Crystal & Symmetry & Theory & Result & experiment \\
\hline
Ca$_5$Au$_2$Tl$_4$ & Pbam & r2SCAN & ρ 7.97 g cm⁻³; formation energy ΔE$_{cp}$ relative to the most competing phases 7 meV per atom; cohesive energy of the solid 2.93 eV atom⁻¹; density of states at the Fermi energy 0.53 per eV per atom & - \\
TiV2Mn2 & I4/mmm & r2SCAN & ρ 6.70 g cm⁻³; formation energy ΔE$_{cp}$ relative to the most competing phases 34 meV per atom; cohesive energy of the solid 4.24 eV atom⁻¹; density of states at the Fermi energy 0.82 per eV per atom & - \\
Hf$_4$GaPb$_2$N$_2$ & P$\bar{6}$m2 & r2SCAN & ρ 11.88 g cm⁻³; formation energy ΔE$_{cp}$ relative to the most competing phases 100 meV per atom; cohesive energy of the solid 5.79 eV atom⁻¹; density of states at the Fermi energy 0.37 per eV per atom & - \\
La$_6$PdGa$_2$ & P$\bar{6}$2m & r2SCAN & ρ 6.70 g cm⁻³; formation energy ΔE$_{cp}$ relative to the most competing phases 25 meV per atom; cohesive energy of the solid 4.21 eV atom⁻¹; density of states at the Fermi energy 0.65 per eV per atom & - \\
TlSc$_3$O$_5$ & Cmcm & r2SCAN & ρ 5.26 g cm⁻³; formation energy ΔE$_{cp}$ relative to the most competing phases 125 meV per atom; cohesive energy of the solid 6.35 eV atom⁻¹ & - \\
CoVO$_3$ & P$\bar{1}$ & r²SCAN+U & ρ 5.21 g cm⁻³; formation energy ΔE$_{cp}$ relative to the most competing phases 15 meV per atom & - \\
ScInSnS3 & P21/m & r²SCAN+rVV10 & ρ 4.28 g cm⁻³; formation energy ΔE$_{cp}$ relative to the most competing phases 69 meV per atom; cohesive energy of the solid 4.44 eV atom⁻¹ & - \\
rock-salt YTe & Fm-3m & r2SCAN & ρ 6.14 g cm⁻³; formation energy ΔE$_{cp}$ relative to the most competing phases 36 meV per atom; cohesive energy of the solid 4.72 eV atom⁻¹; density of states at the Fermi energy 0.57 per eV per atom & - \\
AuPO$_3$ & P2$_1$/c & r2SCAN & ρ 5.59 g cm⁻³; formation energy ΔE$_{cp}$ relative to the most competing phases 62 meV per atom; cohesive energy of the solid 4.54 eV atom⁻¹ & - \\
Ca$_3$WO$_6$ (tricalcium tungstate) & P2$_1$/c & r2SCAN & ρ 5.17 g cm⁻³; formation energy ΔE$_{cp}$ relative to the most competing phases 8 meV per atom; cohesive energy of the solid 6.19 eV atom⁻¹ & - \\
Li3Mn2TaO6 & Fddd & r²SCAN+U & ρ 5.70 g cm⁻³; formation energy ΔE$_{cp}$ relative to the most competing phases 9 meV per atom & - \\
Cr$_3$Fe & P4/mmm & r2SCAN & ρ 7.10 g cm⁻³; formation energy ΔE$_{cp}$ relative to the most competing phases 241 meV per atom; cohesive energy of the solid 3.54 eV atom⁻¹; density of states at the Fermi energy 0.28 per eV per atom & - \\
WRu$_2$Os & Cmcm & r2SCAN & ρ 16.87 g cm⁻³; formation energy ΔE$_{cp}$ relative to the most competing phases 0 meV per atom; cohesive energy of the solid 7.22 eV atom⁻¹; density of states at the Fermi energy 0.91 per eV per atom & - \\
Lu$_6$Os$_6$Ga$_{16}$Si & R3m & r2SCAN & ρ 11.06 g cm⁻³; formation energy ΔE$_{cp}$ relative to the most competing phases 54 meV per atom; cohesive energy of the solid 4.80 eV atom⁻¹; density of states at the Fermi energy 0.35 per eV per atom & - \\
Be4ZrN4 & P2/c & r2SCAN & ρ 3.93 g cm⁻³; cohesive energy of the solid 5.67 eV atom⁻¹ & - \\
Fe$_{10}$Pt$_{17}$Al$_3$ & C2 & r2SCAN & ρ 15.37 g cm⁻³; formation energy ΔE$_{cp}$ relative to the most competing phases 59 meV per atom; cohesive energy of the solid 5.58 eV atom⁻¹; density of states at the Fermi energy 0.45 per eV per atom & - \\
Ti5Ge4 & Pnma & r2SCAN & ρ 6.12 g cm⁻³; formation energy ΔE$_{cp}$ relative to the most competing phases -22 meV per atom; cohesive energy of the solid 5.05 eV atom⁻¹; density of states at the Fermi energy 0.52 per eV per atom & - \\
YSiTe$_3$ & R$\bar{3}$ & r²SCAN+rVV10 & ρ 4.99 g cm⁻³; formation energy ΔE$_{cp}$ relative to the most competing phases 5 meV per atom; cohesive energy of the solid 4.22 eV atom⁻¹ & - \\
Ni$_5$Pt$_3$ & P2/m & r2SCAN & ρ 14.46 g cm⁻³; formation energy ΔE$_{cp}$ relative to the most competing phases 14 meV per atom; cohesive energy of the solid 5.14 eV atom⁻¹; density of states at the Fermi energy 0.85 per eV per atom & - \\
RbBa4TaNb12O22 & I4mm & r2SCAN & ρ 6.90 g cm⁻³; formation energy ΔE$_{cp}$ relative to the most competing phases 32 meV per atom; cohesive energy of the solid 6.61 eV atom⁻¹; density of states at the Fermi energy 0.22 per eV per atom & - \\
MgInAlSnSb$_4$ & P222 & r²SCAN+rVV10 & ρ 4.86 g cm⁻³; formation energy ΔE$_{cp}$ relative to the most competing phases 26 meV per atom; cohesive energy of the solid 3.03 eV atom⁻¹ & - \\
Pb2HfO6 & P2/c & r2SCAN & ρ 9.62 g cm⁻³; formation energy ΔE$_{cp}$ relative to the most competing phases 18 meV per atom; cohesive energy of the solid 5.12 eV atom⁻¹ & - \\
Ta$_2$WS$_6$ & P6$_3$/mcm & PBEsol & ρ 7.35 g cm⁻³; formation energy ΔE$_{cp}$ relative to the most competing phases 13 meV per atom; density of states at the Fermi energy 0.53 per eV per atom & - \\
B1 lanthanum monosulfide & - & r²SCAN+rVV10 & ρ 5.63 g cm⁻³; cohesive energy of the solid 6.12 eV atom⁻¹; density of states at the Fermi energy 0.574 per eV per atom & density 5.75 g/cm³ (cubic), cohesive energy 281 kcal/mol (298 K) \\